Relaxed structures from a DFT study of Cl substituting for Ti at the coincidence interface of C54 TiSi2(001) with N-terminated wurtzite AlN(000-1)

They can include metastable forms and reference structures, such as a clean host or a free molecule. Learned potentials proposed many of the starting structures, and made any amorphous part.

A periodic cell (Al36N36Si54Ti27), relaxed in r2SCAN with the first 30 atoms held:
153
Lattice="9.5153 0 0 4.7153 8.2648 0 1.3035 1.5472 25.1302" pbc="T T T"
N 5.257 5.02 20.749
N 11.582 5.033 20.733
N 3.676 2.253 20.753
N 8.428 5.037 20.828
N 9.986 7.765 20.846
N 6.824 7.767 20.883
N 6.841 2.275 20.965
N 10.032 2.282 20.958
N 13.161 7.754 20.977
Al 5.184 3.232 21.401
Al 11.701 3.245 21.384
Al 13.188 5.826 21.388
Al 6.824 5.908 21.403
Al 10.04 5.924 21.361
Al 8.422 8.72 21.412
Al 8.44 3.239 21.493
Al 11.546 8.679 21.51
Al 14.779 8.69 21.547
Si 3.765 4.089 23.588
Si 6.241 5.48 23.874
Si 10.752 5.456 23.879
Si 8.463 9.466 23.87
Ti 6.246 2.646 23.952
Ti 10.914 2.659 24.007
Si 8.569 3.918 23.984
Ti 8.534 6.824 24.014
Ti 13.298 6.858 23.999
Si 6.066 8.249 24.015
Si 11.073 8.272 23.987
Si 13.356 9.537 24.123
Ti 10.836 3.183 0.842
Si 3.639 1.792 0.89
Ti 6.069 3.193 0.948
Si 3.73 4.582 0.941
Ti 8.419 7.315 0.938
Si 6.094 0.445 0.992
Si 1.39 0.453 0.952
Si 8.44 1.79 1
Si 8.489 4.583 0.96
Si 6.008 5.93 0.982
Si 10.785 5.92 0.988
Ti 13.193 7.314 1.088
Si 3.739 0.469 3.071
Si 8.494 0.465 3.143
Si 1.281 1.811 3.07
Si 6.04 1.801 3.096
Ti 3.698 3.175 3.073
Ti 8.444 3.199 3.111
Si 10.864 4.545 3.068
Si 6.099 4.58 3.108
Si 3.655 5.885 3.138
Si 8.398 5.937 3.098
Ti 6.045 7.328 3.107
Ti 10.816 7.311 3.109
Ti 2.514 1.13 5.228
Ti 7.267 1.139 5.226
Si 4.923 2.539 5.214
Si 9.68 2.506 5.231
Si 2.463 3.843 5.21
Si 7.223 3.872 5.242
Ti 9.632 5.241 5.21
Si 12.03 6.641 5.221
Si 7.276 6.651 5.237
Si 4.831 7.994 5.248
Si 9.579 7.995 5.202
Ti 4.876 5.247 5.256
Ti 4.829 1.131 7.313
Ti 12.064 5.245 7.332
Si 9.619 6.643 7.327
Si 11.998 7.998 7.326
Ti 9.652 1.107 7.384
Si 7.265 2.51 7.372
Si 2.54 2.553 7.39
Si 4.837 3.821 7.401
Si 9.633 3.87 7.369
Ti 7.243 5.274 7.386
Si 4.896 6.662 7.395
Si 7.198 7.987 7.385
Si 10.839 5.91 9.33
Si 10.763 8.738 9.299
Si 8.341 1.77 9.468
Si 8.548 4.605 9.47
Si 3.556 1.781 9.58
Ti 10.743 3.098 9.59
Ti 6.154 3.277 9.584
Si 3.82 4.591 9.614
Si 6.038 6.04 9.562
Ti 8.441 7.3 9.573
Ti 13.167 7.342 9.567
Si 6.049 8.599 9.572
Ti 11.697 8.892 11.518
Si 9.575 0.824 11.556
Ti 8.436 3.189 11.559
Si 7.315 5.571 11.555
Ti 9.892 5.694 11.554
Si 4.976 2.816 11.739
Si 2.446 3.519 11.75
Si 12.577 5.916 11.688
Si 9.019 8.725 11.679
N 6.804 5.924 13.352
N 3.665 5.96 13.45
N 5.268 8.718 13.353
N 8.428 8.684 13.444
N 5.259 3.148 13.538
N 2.122 3.207 13.551
N 8.439 3.168 13.597
N 9.995 5.938 13.616
N 11.614 8.698 13.579
Al 6.824 7.761 13.911
Al 10.033 2.267 14.029
Al 5.243 5.017 13.974
Al 8.411 5.006 14.023
Al 13.205 7.801 14.013
Al 3.671 2.239 14.083
Al 6.876 2.247 14.093
Al 11.581 5.048 14.082
Al 10.043 7.764 14.056
N 10.037 2.245 15.934
N 5.254 5.019 15.889
N 8.4 5.016 15.941
N 6.819 7.77 15.851
N 13.201 7.779 15.921
N 3.679 2.244 15.962
N 6.856 2.259 15.979
N 11.611 5.021 15.97
N 10.002 7.787 15.957
Al 2.088 3.174 16.493
Al 5.276 3.179 16.484
Al 8.442 3.177 16.497
Al 6.833 5.948 16.468
Al 9.992 5.944 16.46
Al 3.683 5.955 16.482
Al 5.253 8.688 16.51
Al 8.401 8.668 16.486
Al 11.599 8.691 16.507
N 5.28 3.18 18.376
N 8.445 3.175 18.422
N 11.597 3.175 18.38
N 9.999 5.946 18.359
N 6.839 5.955 18.363
N 13.192 5.961 18.372
N 8.399 8.674 18.378
N 11.6 8.694 18.432
N 14.755 8.695 18.429
Al 3.682 2.255 18.89
Al 5.26 5.024 18.893
Al 8.426 5.027 18.925
Al 11.592 5.028 18.866
Al 9.996 7.769 18.938
Al 6.856 2.267 18.994
Al 10.032 2.267 19.006
Al 6.825 7.771 18.98
Al 13.177 7.77 19.016

A periodic cell (Al36ClN36Si54Ti26), relaxed in r2SCAN with the first 30 atoms held:
153
Lattice="9.5153 0 0 4.7153 8.2648 0 1.3035 1.5472 25.1302" pbc="T T T"
N 5.257 5.02 20.749
N 11.582 5.033 20.733
N 3.676 2.253 20.753
N 8.428 5.037 20.828
N 9.986 7.765 20.846
N 6.824 7.767 20.883
N 6.841 2.275 20.965
N 10.032 2.282 20.958
N 13.161 7.754 20.977
Al 5.184 3.232 21.401
Al 11.701 3.245 21.384
Al 13.188 5.826 21.388
Al 6.824 5.908 21.403
Al 10.04 5.924 21.361
Al 8.422 8.72 21.412
Al 8.44 3.239 21.493
Al 11.546 8.679 21.51
Al 14.779 8.69 21.547
Si 3.765 4.089 23.588
Si 6.241 5.48 23.874
Si 10.752 5.456 23.879
Si 8.463 9.466 23.87
Ti 6.246 2.646 23.952
Ti 10.914 2.659 24.007
Si 8.569 3.918 23.984
Ti 8.534 6.824 24.014
Ti 13.298 6.858 23.999
Si 6.066 8.249 24.015
Si 11.073 8.272 23.987
Si 13.356 9.537 24.123
Ti 10.857 3.219 0.835
Si 1.408 0.489 0.942
Si 3.661 1.83 0.889
Ti 6.093 3.231 0.946
Si 3.753 4.624 0.938
Ti 8.441 7.354 0.933
Si 6.115 0.481 0.991
Si 8.461 1.822 0.995
Si 8.51 4.622 0.952
Si 6.029 5.969 0.979
Si 10.808 5.96 0.987
Ti 13.216 7.352 1.086
Si 3.779 0.513 3.061
Si 8.528 0.51 3.145
Si 6.077 1.844 3.098
Si 1.313 1.859 3.053
Ti 3.73 3.221 3.067
Ti 8.473 3.243 3.095
Si 6.125 4.631 3.1
Si 10.896 4.587 3.058
Si 3.679 5.932 3.148
Si 8.434 5.981 3.09
Ti 6.079 7.374 3.095
Ti 10.849 7.353 3.109
Ti 2.557 1.196 5.2
Ti 7.31 1.194 5.238
Si 4.958 2.615 5.199
Si 9.713 2.574 5.2
Si 2.523 3.928 5.205
Si 7.285 3.951 5.21
Ti 9.69 5.322 5.203
Si 7.327 6.729 5.21
Si 12.093 6.739 5.237
Si 4.875 8.046 5.249
Si 9.632 8.067 5.209
Ti 4.933 5.345 5.266
Ti 4.912 1.225 7.297
Ti 9.755 1.21 7.345
Si 2.642 2.606 7.33
Si 7.278 2.6 7.332
Si 9.693 3.959 7.338
Ti 7.309 5.343 7.332
Ti 12.088 5.309 7.338
Si 9.708 6.73 7.322
Si 7.265 8.046 7.339
Si 4.891 3.941 7.385
Si 12.146 8.044 7.438
Si 4.862 6.79 7.501
Si 6.031 0.606 9.317
Si 8.419 1.946 9.375
Si 10.91 6.03 9.387
Ti 10.842 3.158 9.469
Ti 6.196 3.398 9.54
Si 8.608 4.658 9.455
Si 6.247 6.079 9.46
Si 6.293 8.8 9.503
Si 3.759 4.481 9.584
Ti 8.505 7.373 9.558
Si 3.706 1.947 9.671
Cl 13.622 7.355 10.948
Ti 11.782 8.79 11.512
Ti 8.428 3.163 11.579
Si 7.292 5.515 11.569
Si 12.426 5.517 11.644
Ti 9.878 5.698 11.577
Si 9.904 1.138 11.651
Si 9.096 8.703 11.688
Si 5.539 2.571 11.767
Si 11.067 3.442 11.92
N 6.76 5.906 13.345
N 3.593 5.812 13.401
N 5.283 8.707 13.387
N 8.45 8.671 13.431
N 5.233 3.092 13.484
N 2.051 3.129 13.632
N 11.643 8.599 13.581
N 8.386 3.147 13.694
N 9.943 5.918 13.669
Al 5.209 4.955 13.946
Al 6.837 7.741 13.92
Al 13.216 7.689 13.999
Al 3.648 2.212 14.061
Al 6.872 2.163 14.08
Al 9.949 2.229 14.128
Al 8.373 4.973 14.051
Al 11.518 5 14.116
Al 10.044 7.726 14.076
N 3.663 2.225 15.947
N 5.237 4.978 15.87
N 6.818 7.745 15.855
N 13.202 7.723 15.908
N 6.826 2.208 15.979
N 10.002 2.206 16.003
N 8.372 4.994 15.97
N 11.586 4.988 15.995
N 9.993 7.766 15.972
Al 2.069 3.14 16.506
Al 5.261 3.144 16.483
Al 8.403 3.151 16.505
Al 3.669 5.908 16.486
Al 6.811 5.922 16.471
Al 9.967 5.921 16.47
Al 5.242 8.646 16.524
Al 8.395 8.652 16.49
Al 11.595 8.652 16.511
N 5.27 3.163 18.376
N 8.427 3.16 18.432
N 11.589 3.156 18.39
N 6.823 5.942 18.366
N 9.988 5.931 18.368
N 13.184 5.939 18.373
N 8.391 8.663 18.381
N 11.599 8.672 18.435
N 14.745 8.67 18.438
Al 3.674 2.242 18.895
Al 5.252 5.007 18.896
Al 8.413 5.013 18.924
Al 11.582 5.012 18.866
Al 9.989 7.755 18.939
Al 6.847 2.249 18.996
Al 10.019 2.25 19.002
Al 13.171 7.748 19.022
Al 6.819 7.756 18.983

A slab (Al36ClN36Si54Ti26, net moment 5 μB), relaxed in r2SCAN with the first 30 atoms held:
153
Lattice="9.5153 0 0 4.7153 8.2648 0 0 0 36.82" pbc="T T F"
N 11.582 5.033 13.535
N 3.676 2.253 13.556
N 5.257 5.02 13.551
N 8.428 5.037 13.63
N 9.986 7.765 13.648
N 6.824 7.767 13.685
N 6.841 2.275 13.767
N 10.032 2.282 13.76
N 13.161 7.754 13.779
Al 3.707 0.455 14.214
Al 2.186 3.245 14.186
Al 5.184 3.232 14.203
Al 3.673 5.826 14.19
Al 6.824 5.908 14.205
Al 10.04 5.924 14.163
Al 0.548 0.425 14.349
Al 6.831 0.414 14.312
Al 8.44 3.239 14.296
Si 3.765 4.089 16.39
Si 3.748 1.201 16.672
Si 6.241 5.48 16.676
Si 10.752 5.456 16.682
Si 6.358 0.007 16.789
Ti 6.246 2.646 16.754
Ti 10.914 2.659 16.809
Si 8.569 3.918 16.786
Ti 8.534 6.824 16.816
Ti 13.298 6.858 16.801
Si 6.066 8.249 16.817
Si 8.641 1.272 16.925
N 3.696 0.432 6.529
N 8.441 3.187 6.5
N 3.669 5.942 6.545
N 0.526 0.437 6.556
N 6.869 0.432 6.555
N 2.096 3.186 6.564
N 5.265 3.187 6.576
N 6.841 5.941 6.559
N 10.013 5.939 6.577
Al 3.642 2.225 6.866
Al 6.912 2.297 6.88
Al 10.008 2.321 6.859
Al 8.395 4.972 6.864
Al 11.655 5.005 6.869
Al 5.234 5.071 6.87
Al 13.173 7.72 6.882
Al 6.878 7.773 6.862
Al 9.947 7.81 6.881
N 6.842 2.248 8.828
N 10.021 2.239 8.833
N 3.698 2.281 8.841
N 5.267 4.997 8.842
N 8.436 5.028 8.835
N 11.573 5.024 8.845
N 6.791 7.783 8.83
N 10.029 7.77 8.83
N 13.169 7.815 8.829
Al 3.69 0.428 9.231
Al 3.666 5.951 9.218
Al 0.517 0.438 9.348
Al 6.874 0.435 9.345
Al 2.085 3.178 9.252
Al 5.275 3.177 9.316
Al 8.442 3.177 9.264
Al 6.841 5.947 9.271
Al 10.006 5.944 9.311
N 3.693 0.416 11.196
N 2.083 3.177 11.205
N 5.286 3.175 11.234
N 3.671 5.964 11.188
N 6.847 5.952 11.211
N 10.001 5.952 11.223
N 0.515 0.435 11.294
N 6.877 0.436 11.29
N 8.438 3.177 11.253
Al 11.599 5.026 11.628
Al 3.679 2.254 11.653
Al 5.259 5.029 11.65
Al 8.423 5.027 11.694
Al 6.833 7.773 11.733
Al 9.986 7.777 11.714
Al 6.856 2.273 11.765
Al 10.032 2.275 11.756
Al 13.173 7.762 11.775
Si 4.942 3.344 18.824
Ti 12.134 4.734 18.789
Ti 5.009 0.599 18.877
Si 2.697 1.996 18.878
Si 7.4 1.991 18.925
Si 9.736 3.335 18.927
Ti 7.374 4.737 18.888
Si 5.033 6.123 18.871
Si 9.794 6.13 18.89
Si 7.312 7.482 18.907
Si 12.084 7.473 18.921
Ti 9.779 0.597 19.023
Ti 2.637 0.609 21.038
Si 5.055 2.015 21.018
Si 7.346 3.344 21.042
Si 2.59 3.353 21.004
Ti 5.003 4.721 21.015
Ti 9.75 4.745 21.036
Si 7.403 6.13 21.034
Si 12.164 6.098 21.013
Si 9.703 7.475 21.036
Ti 7.402 0.594 21.052
Si 9.794 2.018 21.077
Si 4.955 7.434 21.069
Si 10.98 4.052 23.15
Si 1.425 1.28 23.168
Si 6.166 1.267 23.169
Ti 3.819 2.667 23.164
Ti 8.571 2.679 23.18
Si 6.217 4.062 23.171
Si 3.778 5.399 23.154
Si 8.523 5.417 23.156
Ti 6.177 6.793 23.172
Ti 10.94 6.805 23.168
Si 8.591 8.208 23.168
Si 13.346 8.193 23.159
Si 3.793 1.265 25.348
Si 8.59 1.268 25.278
Ti 6.157 2.655 25.296
Ti 10.974 2.677 25.3
Si 3.834 4.062 25.316
Si 8.549 4.08 25.292
Si 6.163 5.404 25.331
Si 10.958 5.402 25.275
Ti 8.547 6.806 25.285
Ti 13.338 6.798 25.28
Si 6.191 8.211 25.277
Si 10.953 8.191 25.345
Si 9.786 6.053 27.339
Si 7.444 2.018 27.361
Si 9.692 3.348 27.381
Si 4.879 5.849 27.375
Si 12.256 7.545 27.421
Si 7.42 7.752 27.36
Ti 9.806 0.56 27.468
Si 4.866 3.302 27.534
Ti 12.03 4.702 27.502
Ti 7.418 4.841 27.533
Ti 5.088 0.599 27.562
Si 2.623 1.989 27.566
Si 6.034 6.888 29.125
Si 11.079 6.796 29.289
Si 8.579 6.99 29.348
Si 10.404 2.25 29.363
Si 6.453 2.956 29.362
Ti 9.589 4.659 29.531
Ti 7.812 0.782 29.591
Si 7.144 5.096 30.255
Cl 8.21 0.319 31.742

A slab (Al36N36Si54Ti27, net moment 7.3 μB), relaxed in r2SCAN with the first 30 atoms held:
153
Lattice="9.5153 0 0 4.7153 8.2648 0 0 0 36.82" pbc="T T F"
N 11.582 5.033 13.535
N 3.676 2.253 13.556
N 5.257 5.02 13.551
N 8.428 5.037 13.63
N 9.986 7.765 13.648
N 6.824 7.767 13.685
N 6.841 2.275 13.767
N 10.032 2.282 13.76
N 13.161 7.754 13.779
Al 3.707 0.455 14.214
Al 2.186 3.245 14.186
Al 5.184 3.232 14.203
Al 3.673 5.826 14.19
Al 6.824 5.908 14.205
Al 10.04 5.924 14.163
Al 0.548 0.425 14.349
Al 6.831 0.414 14.312
Al 8.44 3.239 14.296
Si 3.765 4.089 16.39
Si 3.748 1.201 16.672
Si 6.241 5.48 16.676
Si 10.752 5.456 16.682
Si 6.358 0.007 16.789
Ti 6.246 2.646 16.754
Ti 10.914 2.659 16.809
Si 8.569 3.918 16.786
Ti 8.534 6.824 16.816
Ti 13.298 6.858 16.801
Si 6.066 8.249 16.817
Si 8.641 1.272 16.925
N 3.696 0.432 6.528
N 8.441 3.187 6.499
N 3.669 5.942 6.545
N 0.526 0.437 6.555
N 6.869 0.432 6.554
N 2.096 3.186 6.563
N 5.265 3.187 6.575
N 6.841 5.941 6.559
N 10.013 5.939 6.577
Al 3.642 2.225 6.865
Al 6.913 2.297 6.88
Al 10.008 2.322 6.859
Al 8.396 4.971 6.864
Al 11.655 5.005 6.868
Al 5.233 5.07 6.87
Al 13.173 7.72 6.882
Al 6.878 7.774 6.862
Al 9.947 7.809 6.881
N 6.842 2.248 8.828
N 10.021 2.239 8.832
N 3.698 2.281 8.841
N 5.267 4.997 8.841
N 8.436 5.028 8.835
N 11.573 5.024 8.844
N 6.791 7.783 8.83
N 10.029 7.77 8.829
N 13.169 7.815 8.828
Al 3.69 0.428 9.231
Al 3.665 5.951 9.218
Al 0.517 0.438 9.348
Al 6.874 0.435 9.345
Al 2.085 3.178 9.252
Al 5.275 3.177 9.316
Al 8.442 3.177 9.264
Al 6.841 5.947 9.272
Al 10.006 5.944 9.311
N 3.693 0.416 11.195
N 2.083 3.177 11.205
N 5.286 3.175 11.234
N 3.671 5.963 11.188
N 6.847 5.952 11.211
N 10.001 5.952 11.223
N 0.515 0.435 11.293
N 6.877 0.437 11.289
N 8.438 3.177 11.253
Al 11.599 5.026 11.629
Al 3.679 2.254 11.653
Al 5.259 5.029 11.65
Al 8.423 5.027 11.694
Al 6.833 7.773 11.733
Al 9.986 7.777 11.714
Al 6.856 2.273 11.765
Al 10.032 2.275 11.756
Al 13.173 7.762 11.775
Si 4.94 3.342 18.823
Ti 12.133 4.733 18.785
Ti 5.008 0.597 18.871
Si 2.697 1.996 18.878
Si 7.397 1.991 18.928
Si 9.735 3.332 18.928
Ti 7.373 4.735 18.891
Si 5.033 6.123 18.875
Si 9.794 6.129 18.888
Si 7.31 7.478 18.911
Si 12.081 7.474 18.921
Ti 9.779 0.597 19.028
Ti 2.629 0.609 21.042
Si 5.052 2.012 21.005
Si 7.346 3.342 21.05
Si 2.578 3.357 20.996
Ti 5.001 4.719 21.018
Ti 9.744 4.746 21.036
Si 7.404 6.125 21.044
Si 12.161 6.097 21.011
Si 9.699 7.478 21.031
Ti 7.403 0.591 21.056
Si 9.793 2.017 21.088
Si 4.954 7.432 21.079
Ti 3.81 2.669 23.137
Si 10.973 4.062 23.147
Si 1.415 1.258 23.186
Si 6.159 1.27 23.161
Ti 8.568 2.667 23.2
Si 6.213 4.069 23.179
Si 3.776 5.413 23.15
Si 8.524 5.394 23.173
Ti 6.184 6.797 23.188
Ti 10.931 6.8 23.163
Si 8.587 8.199 23.156
Si 13.341 8.183 23.179
Si 8.599 1.241 25.321
Si 3.777 1.284 25.295
Ti 6.178 2.659 25.292
Ti 10.964 2.67 25.278
Si 3.834 4.067 25.27
Si 8.583 4.056 25.33
Si 10.907 5.404 25.275
Ti 8.526 6.802 25.286
Ti 13.328 6.792 25.31
Si 10.957 8.2 25.297
Si 6.142 5.421 25.353
Si 6.2 8.174 25.361
Si 2.71 2.019 27.428
Si 7.464 1.988 27.388
Ti 12.069 4.684 27.431
Si 9.711 6.086 27.38
Si 12.129 7.413 27.448
Si 7.532 7.784 27.448
Ti 5.103 0.698 27.458
Si 9.833 3.29 27.469
Si 4.905 3.4 27.461
Ti 7.363 4.737 27.502
Si 4.851 5.907 27.479
Ti 9.756 0.558 27.551
Si 6.358 6.703 29.091
Si 6.411 2.994 29.383
Si 9.759 7.278 29.445
Ti 7.105 0.56 29.498
Si 9.015 2.27 29.536
Ti 9.933 4.745 29.503
Si 12.162 6.239 29.584
Si 7.515 4.942 30.175
Ti 4.548 7.96 30.321

A slab (Al36ClN36Si54Ti26, net moment 5 μB), relaxed in r2SCAN with the first 30 atoms held:
153
Lattice="9.5153 0 0 4.7153 8.2648 0 0 0 36.82" pbc="T T F"
N 11.582 5.033 13.535
N 3.676 2.253 13.556
N 5.257 5.02 13.551
N 8.428 5.037 13.63
N 9.986 7.765 13.648
N 6.824 7.767 13.685
N 6.841 2.275 13.767
N 10.032 2.282 13.76
N 13.161 7.754 13.779
Al 3.707 0.455 14.214
Al 2.186 3.245 14.186
Al 5.184 3.232 14.203
Al 3.673 5.826 14.19
Al 6.824 5.908 14.205
Al 10.04 5.924 14.163
Al 0.548 0.425 14.349
Al 6.831 0.414 14.312
Al 8.44 3.239 14.296
Si 3.765 4.089 16.39
Si 3.748 1.201 16.672
Si 6.241 5.48 16.676
Si 10.752 5.456 16.682
Si 6.358 0.007 16.789
Ti 6.246 2.646 16.754
Ti 10.914 2.659 16.809
Si 8.569 3.918 16.786
Ti 8.534 6.824 16.816
Ti 13.298 6.858 16.801
Si 6.066 8.249 16.817
Si 8.641 1.272 16.925
N 3.696 0.432 6.529
N 8.441 3.187 6.5
N 3.669 5.942 6.546
N 0.526 0.437 6.556
N 6.869 0.432 6.555
N 2.096 3.186 6.564
N 5.265 3.187 6.576
N 6.841 5.941 6.559
N 10.014 5.939 6.577
Al 3.642 2.225 6.865
Al 6.913 2.297 6.88
Al 10.008 2.322 6.859
Al 8.396 4.971 6.864
Al 11.655 5.004 6.869
Al 5.233 5.07 6.871
Al 13.173 7.72 6.882
Al 6.877 7.774 6.862
Al 9.947 7.81 6.881
N 6.842 2.248 8.829
N 10.021 2.239 8.833
N 3.698 2.281 8.841
N 5.268 4.997 8.842
N 8.436 5.028 8.835
N 11.573 5.025 8.845
N 6.791 7.783 8.83
N 10.029 7.77 8.83
N 13.168 7.815 8.829
Al 3.69 0.428 9.231
Al 3.665 5.951 9.218
Al 0.517 0.438 9.348
Al 6.874 0.435 9.345
Al 2.085 3.178 9.251
Al 5.275 3.177 9.316
Al 8.442 3.177 9.264
Al 6.841 5.947 9.272
Al 10.006 5.944 9.311
N 3.693 0.416 11.196
N 2.082 3.177 11.205
N 5.286 3.175 11.234
N 3.671 5.964 11.188
N 6.847 5.952 11.212
N 10.001 5.952 11.223
N 0.515 0.435 11.294
N 6.877 0.437 11.29
N 8.438 3.177 11.253
Al 11.6 5.026 11.628
Al 3.679 2.254 11.653
Al 5.258 5.029 11.65
Al 8.423 5.027 11.694
Al 6.833 7.773 11.733
Al 9.986 7.777 11.714
Al 6.856 2.273 11.765
Al 10.032 2.275 11.756
Al 13.173 7.762 11.775
Si 4.939 3.344 18.82
Ti 12.133 4.732 18.786
Ti 5.008 0.6 18.873
Si 2.697 1.998 18.878
Si 7.398 1.991 18.926
Si 9.736 3.33 18.929
Ti 7.375 4.734 18.891
Si 5.032 6.121 18.871
Si 9.792 6.128 18.887
Si 7.313 7.482 18.908
Si 12.084 7.474 18.92
Ti 9.778 0.596 19.027
Ti 2.63 0.61 21.04
Si 5.053 2.012 21.006
Si 7.347 3.343 21.048
Si 2.58 3.358 21.001
Ti 5.003 4.72 21.014
Ti 9.748 4.747 21.035
Si 7.397 6.126 21.039
Si 12.162 6.095 21.008
Si 9.705 7.48 21.028
Ti 7.405 0.59 21.053
Si 9.797 2.015 21.088
Si 4.957 7.433 21.077
Ti 3.814 2.67 23.143
Si 3.776 5.415 23.148
Si 8.584 8.19 23.149
Si 1.42 1.264 23.193
Si 6.168 1.267 23.157
Ti 8.57 2.666 23.193
Si 6.212 4.07 23.177
Si 10.971 4.061 23.154
Si 8.528 5.417 23.153
Ti 6.183 6.797 23.184
Ti 10.933 6.795 23.155
Si 13.343 8.174 23.173
Si 8.609 1.242 25.301
Si 3.809 1.261 25.268
Ti 6.185 2.654 25.287
Ti 10.966 2.681 25.291
Si 3.834 4.073 25.269
Si 8.547 4.089 25.278
Si 6.13 5.416 25.34
Si 10.902 5.413 25.294
Ti 8.525 6.806 25.291
Ti 13.337 6.786 25.315
Si 10.957 8.187 25.285
Si 6.212 8.183 25.369
Si 2.766 1.969 27.425
Si 7.533 1.97 27.409
Si 4.896 3.394 27.442
Si 9.596 3.383 27.409
Ti 12.046 4.629 27.437
Si 9.7 6.101 27.421
Si 12.118 7.449 27.397
Ti 9.79 0.614 27.546
Ti 5.12 0.708 27.454
Ti 7.336 4.701 27.468
Si 4.908 5.925 27.528
Si 7.491 7.739 27.46
Si 10.883 2.603 29.206
Si 6.346 2.84 29.239
Si 6.655 6.428 29.248
Ti 7.27 0.539 29.503
Si 11.93 6.184 29.454
Si 9.74 7.385 29.47
Ti 9.668 4.783 29.644
Si 4.554 7.339 29.636
Cl 8.915 4.456 31.731

A slab (Al36N36Si54Ti27, net moment 6 μB), relaxed in r2SCAN with the first 30 atoms held:
153
Lattice="9.5153 0 0 4.7153 8.2648 0 0 0 36.82" pbc="T T F"
N 11.582 5.033 13.535
N 3.676 2.253 13.556
N 5.257 5.02 13.551
N 8.428 5.037 13.63
N 9.986 7.765 13.648
N 6.824 7.767 13.685
N 6.841 2.275 13.767
N 10.032 2.282 13.76
N 13.161 7.754 13.779
Al 3.707 0.455 14.214
Al 2.186 3.245 14.186
Al 5.184 3.232 14.203
Al 3.673 5.826 14.19
Al 6.824 5.908 14.205
Al 10.04 5.924 14.163
Al 0.548 0.425 14.349
Al 6.831 0.414 14.312
Al 8.44 3.239 14.296
Si 3.765 4.089 16.39
Si 3.748 1.201 16.672
Si 6.241 5.48 16.676
Si 10.752 5.456 16.682
Si 6.358 0.007 16.789
Ti 6.246 2.646 16.754
Ti 10.914 2.659 16.809
Si 8.569 3.918 16.786
Ti 8.534 6.824 16.816
Ti 13.298 6.858 16.801
Si 6.066 8.249 16.817
Si 8.641 1.272 16.925
N 3.696 0.432 6.529
N 8.441 3.187 6.5
N 3.669 5.942 6.546
N 0.526 0.437 6.556
N 6.869 0.432 6.555
N 2.096 3.186 6.564
N 5.265 3.187 6.576
N 6.841 5.941 6.559
N 10.013 5.938 6.578
Al 3.643 2.225 6.866
Al 6.912 2.297 6.88
Al 10.008 2.321 6.859
Al 8.394 4.972 6.864
Al 11.655 5.005 6.869
Al 5.235 5.071 6.87
Al 13.173 7.72 6.882
Al 6.877 7.773 6.862
Al 9.947 7.809 6.882
N 6.842 2.248 8.829
N 10.021 2.239 8.833
N 3.697 2.281 8.841
N 5.267 4.997 8.842
N 8.436 5.027 8.835
N 11.573 5.024 8.845
N 6.79 7.783 8.83
N 10.029 7.77 8.83
N 13.168 7.815 8.829
Al 3.69 0.428 9.231
Al 3.666 5.951 9.218
Al 0.517 0.438 9.348
Al 6.874 0.435 9.345
Al 2.085 3.178 9.253
Al 5.274 3.177 9.316
Al 8.442 3.177 9.264
Al 6.841 5.947 9.27
Al 10.006 5.944 9.311
N 3.693 0.417 11.196
N 2.082 3.177 11.206
N 5.285 3.175 11.234
N 3.671 5.964 11.188
N 6.847 5.952 11.211
N 10.001 5.952 11.223
N 0.515 0.435 11.294
N 6.877 0.437 11.29
N 8.438 3.177 11.253
Al 11.599 5.026 11.629
Al 3.679 2.254 11.653
Al 5.259 5.029 11.65
Al 8.423 5.027 11.694
Al 6.833 7.773 11.733
Al 9.986 7.777 11.714
Al 6.856 2.273 11.765
Al 10.032 2.275 11.756
Al 13.173 7.762 11.775
Si 4.941 3.346 18.817
Ti 12.134 4.733 18.781
Ti 5.009 0.6 18.87
Si 2.696 1.997 18.876
Si 7.398 1.992 18.927
Si 9.737 3.333 18.93
Ti 7.375 4.737 18.894
Si 5.033 6.126 18.873
Si 9.793 6.129 18.886
Si 7.313 7.481 18.912
Si 12.085 7.476 18.918
Ti 9.78 0.599 19.031
Ti 2.627 0.614 21.041
Si 5.053 2.015 20.999
Si 2.581 3.359 20.991
Ti 5.008 4.717 21.01
Ti 9.744 4.748 21.035
Si 7.399 6.13 21.048
Si 12.164 6.096 20.998
Si 9.7 7.48 21.022
Ti 7.406 0.591 21.05
Si 9.795 2.02 21.095
Si 7.353 3.34 21.054
Si 4.956 7.433 21.083
Ti 3.81 2.666 23.127
Si 10.975 4.051 23.142
Si 3.781 5.413 23.128
Ti 10.939 6.8 23.138
Si 8.586 8.195 23.148
Si 1.412 1.261 23.203
Si 6.161 1.282 23.151
Ti 8.571 2.668 23.212
Si 6.216 4.061 23.181
Si 8.529 5.413 23.167
Ti 6.182 6.8 23.201
Si 13.347 8.196 23.179
Si 3.836 4.072 25.235
Si 10.91 5.409 25.237
Si 10.964 8.199 25.248
Si 3.783 1.256 25.258
Ti 6.201 2.646 25.313
Ti 10.951 2.683 25.307
Si 8.544 4.082 25.33
Si 6.161 5.4 25.345
Ti 8.53 6.811 25.291
Ti 13.34 6.787 25.282
Si 8.616 1.251 25.366
Si 6.193 8.191 25.407
Si 9.778 6.167 27.338
Ti 5.073 0.683 27.421
Si 2.706 1.947 27.419
Si 4.867 3.361 27.395
Si 9.683 3.432 27.446
Ti 12.08 4.644 27.401
Si 4.842 5.833 27.443
Si 12.151 7.458 27.365
Si 7.477 1.917 27.492
Si 7.525 7.695 27.508
Ti 7.324 4.691 27.566
Ti 9.822 0.644 27.651
Si 6.093 6.8 29.183
Si 10.953 2.627 29.334
Si 6.04 2.661 29.305
Si 12.724 6.238 29.401
Si 9.354 7.426 29.445
Ti 6.978 0.312 29.541
Ti 10.292 5.074 29.502
Ti 8.471 2.919 29.645
Si 7.831 5.512 30.088
